Task: estimate the PBE-D3 result for Cu on Al in OFF-type silica with 0 Ge.
Answer: binding of CO 165 kJ/mol, binding of N2 85.1 kJ/mol, binding of CO2 42.6 kJ/mol and largest sphere that passes 6.0 Å